AmAlRa2O5 (P21, no. 4) was studied in DFT-HSE06, where its calculated smallest direct gap equals 2.60 eV.

Within DFT-r2SCAN, CaSbAsO6 (P-31c, no. 163) is found to have an energy separation between the two highest valence bands of 0.00 eV.

Within DFT-r2SCAN, Al3AgCe (I4mm, no. 107) is found to have a net magnetic moment μ of 0.00 μB/atom.

Ca2NiTeO6 (P21/c) was studied in r2SCAN+U shifted to the HSE06 gap, where its zero-frequency electronic refractive index equals 1.94, its electronic part of the relative permittivity (ε_el) equals 3.75, its RI at 589 nm equals 1.97, its birefringence Δn at long wavelengths equals 0.013, its birefringence at 589 nm equals 0.013 and its Abbe no. equals 35.

Sc3Ni8Zn (R3m) was studied in DFT-r2SCAN, where its elastic tensor component C11 equals 259 GPa, its elastic tensor component C12 equals 120 GPa, its elastic tensor component C13 equals 103 GPa, its elastic tensor component C33 equals 272 GPa, its elastic tensor component C44 equals 59.8 GPa and its elastic tensor component C14 equals -14.1 GPa.

Na2U2ZrS6 (C2/m) was studied in DFT-r2SCAN, where its DOS at the Fermi level equals 0.12 per eV per atom.

Within DFT-r2SCAN, Co2MgSc3 (P4/mmm, no. 123) is found to have an elastic tensor component C11 of 160 GPa, an elastic tensor component C12 of 29.6 GPa, an elastic tensor component C13 of 44.0 GPa, an elastic tensor component C33 of 101 GPa, an elastic tensor component C44 of 58.8 GPa and an elastic tensor component C66 of 42.5 GPa.

InNi2FeN (P4/mmm, no. 123) was studied in DFT-r2SCAN, where its Fe 3d projected DOS at the Fermi level (states/eV per Fe atom) equals 0.36, its Ni 3d projected DOS at the Fermi level (states/eV per Ni atom) equals 0.21, its In 5s projected DOS at the Fermi level (states/eV per In atom) equals 0.041, its In 5p projected DOS at the Fermi level (states/eV per In atom) equals 0.062 and its N 2p projected DOS at the Fermi level (states/eV per N atom) equals 0.077.

Ba3InS4Cl (I4/mcm) was studied in r2SCAN+rVV10, where its electron effective mass m* equals 0.53 m₀.

Within r2SCAN+rVV10, CdC5ONH5Cl2 (C2/c) (remark: elastically unstable) is found to have an elastic tensor component C44 of 6.9 GPa, an elastic tensor component C55 of 10.9 GPa, an elastic tensor component C66 of -0.7 GPa, an elastic tensor component C15 of -2.7 GPa, an elastic tensor component C25 of -1.4 GPa and an elastic tensor component C35 of -9.3 GPa.

Bi4Y5P (I4/m, no. 87) was studied in r2SCAN+rVV10, where its atomic volume equals 29.4 Å³ per atom.

Within r2SCAN+rVV10, BeCN2 (Cm, no. 8) is found to have a C–N nearest-neighbor distance of 1.29 Å and a Be–N nearest-neighbor distance of 1.53 Å.

Nb2LiOTe4Cl10 (P1, no. 1) was studied in r2SCAN+rVV10, where its enthalpy of formation equals -1.34 eV per atom.

Cu2Al (Cmcm) was studied in DFT-r2SCAN, where its L* value equals 76, its CIE a* equals 17, its CIELAB yellow-blue coordinate b* equals 0.00 and its C*_ab equals 17.

Within DFT-r2SCAN, Tm2Rh3Ge5 (C2/c) is found to have an average Tm Bader charge of 1.70 e, an average Rh Bader charge of -0.90 e and an average Ge Bader charge of -0.14 e.

The 57Fe Mössbauer spectrum of Fe3TiSi2 (P-3m1, no. 164) was studied in DFT-r2SCAN, where its site-averaged ⁵⁷Fe isomer shift δ_IS referenced to bcc iron equals 0.14 mm/s.